DFT results

a (111)-oriented SrTiO3/LaScO3 perovskite superlattice (1 and 1 cation planes in turn, stress-free, space group Pc, pseudocubic axes a ≤ b ≤ c) was studied in DFT (PBEsol) (remark: not checked against measurements; the cell is polar, so this may be a frozen ferroelectric's response; omits the quantum motion that keeps real SrTiO3 non-polar), where its ionic polarization from formal charges equals 2.9 μC/cm².
O at an interstitial site in the Σ3(111)[1-10] symmetric tilt grain boundary of bcc W (1 O per 0.17 nm² of GB, tension ⊥ GB, 0 K, fixed lateral cell, 30-site bicrystal, min. lateral size 4.5 Å, GB–GB distance 14 Å, ε = 0 at the clean bicrystal's length) was studied in DFT (r2SCAN), where its distance between the O-W neighbours that the load stretches most (at 0% strain) equals 2.24 Å, its radius of the largest void, to the nearest nucleus (at 0% strain) equals 1.9 Å, its radius of the largest void, to the nearest nucleus (at 9% strain) equals 2.5 Å and its largest lateral slip between neighbouring atoms (at 9% strain) equals 1.4 Å.
an O vacancy at the 180° domain wall on (11-20) in wurtzite ZnO (a-plane (armchair) inversion domain boundary, q = +2, one defect in every 116 Å² of boundary, no bowing during motion) was studied in LDA on r2SCAN+rVV10 geometries (remark: not checked against measurements), where its barrier for the same area of wall without the defect equals 1.039 eV.
Within DFT (PBEsol), a perovskite cell of 8 CaTiO3 units with 2 of its titanium atoms replaced by tin (single stress-free SQS, space group P21, pseudocubic axes a ≤ b ≤ c, single-domain response at 0 K and constant strain) (remark: the same calculation in r2SCAN+rVV10 missed its lab check; a very soft mode makes the permittivity uncertain along one axis; functionals disagree over twofold along one direction; r2SCAN+rVV10 overestimates undoped CaTiO3's permittivity) is found to have a mean static permittivity of 476, a static permittivity along a of 104, a static permittivity along b of 1210 and a static permittivity along c of 110.
The etch step (*O)SiF3 + CF2(g) → SiF3-CF2-*O (CF2 inserting into the Si-O back bond; once the site has reacted with 1 HF) on a-SiO2 surface at a coverage of 4.1 F nm⁻² (at a site with one Si that starts bonded to F at 1.56, F at 1.57, F at 1.57 and O at 1.61 Å, whose 1.61 Å bond breaks, 1.45 nm² cell) was studied in HSE06-D3(BJ)//r2SCAN+rVV10 with a CCSD(T) cluster correction (remark: r2SCAN+rVV10 missed its lab check on barriers; one patch of a glass that a learned potential made; one site of one small amorphous model; the surface is metastable, as it has a lower form), where its activation barrier (from the adsorbed state) equals 0.91 eV, its transition-state energy (relative to the separated reactants) equals 0.76 eV, its reverse barrier equals 1.40 eV and its overall barrier (largest rise from any state to a later one) equals 0.91 eV.
Within B2GP-PLYP-D3(BJ)//ωB97X-D3(BJ), I⁻ production by DEA to gas-phase GeBrI3 with GeBrI2 as the neutral fragment (remark: not checked against measurements) is found to have a thermochemical threshold energy at 0 K of -0.55 eV.
The initial uptake of (benzene)(1,3-cyclohexadiene)ruthenium after the inhibitor (dimethylamino)trimethylsilane (100 Pa; a layer with a one-molecule gap in each cell wherever it stays) on pristine TiN(100) against an amorphous SiO2 surface carrying 4.1 OH groups per nm² (precursor gas at 10 Pa) was studied in transition-state theory on optB88-vdW//r2SCAN+rVV10 (no better than guessing on published processes) (remark: r2SCAN+rVV10 missed its lab check on sticking probabilities; first steps on ideal surfaces, not a film's selectivity; one patch of a glass that a learned potential made; the limits are for a further step that takes 1 s or no time; the slab has a lower form; this approach missed its lab check on selectivity; uptake on SiO2 is rough; uptake on TiN(100) may be too high), where its lower limit of log10 of the uptake rate on TiN(100) over that on SiO2 (150 °C) equals 11.0, its lower limit of log10 of the uptake rate on TiN(100) over that on SiO2 (250 °C) equals 9.9, its upper limit of log10 of the uptake rate on TiN(100) over that on SiO2 (150 °C) equals 17.2 and its upper limit of log10 of the uptake rate on TiN(100) over that on SiO2 (250 °C) equals 17.6.
A Ga atom (bonded to 3 C, and to O of the surface) of intact adsorbed GaEt3 on bare alpha-Al2O3 (0001) (surface coverage 0.73 nm⁻²) was studied in r2SCAN on r2SCAN+rVV10 geometries (remark: at best metastable, as a reacted form is lower), where its Bader charge of Ga (ground state) equals 1.40 e, its Bader charge of Ga (with the core hole, counting its charge) equals 1.63 e and its adsorbate's gain of Bader electrons with the core hole (which overstates the charge transfer) equals 0.20.